With r²SCAN, we obtain for Mo2AsP (space group Pmm2) (1 + 1 superlattice) an atomic volume of 15.3 Å3/atom.
Calculations on NbCrB3 (space group Amm2) (superlattice, 1/1 stacking) with GGA-PBEsol yield an atomic volume of 8.9 Å3/atom.
With HSE, we obtain for MgHf2In (space group P4/mmm) an atomic volume of 21.4 Å3/atom.
With EAM (force field), we obtain for Ti2Cu3Ag3 (space group P21/m) (2 + 2 superlattice) an atomic volume of 15.7 Å3/atom.
Calculations on Tm2PdPtSb2 (space group P-4m2) (superlattice, 1/1 stacking) with HSE12 (remark: doubtful: the cells may be in different spin or electronic states, so their differences needn't come from the stated change) yield an atomic volume of 23.0 Å3/atom.
Calculations on Mo2NiPt (space group P2/m) (superlattice, 4/4 stacking) with HSE yield an atomic volume of 13.9 Å3/atom.
Calculations on LuTaS4 (space group P2/m) with r2SCAN+D3(BJ) yield an atomic volume of 22.2 Å3/atom.
With GGA-PBEsol, we obtain for BaCaCuZn4Ge3 (space group P-4m2) (superlattice, 2/2 stacking) an atomic volume of 19.3 Å3/atom.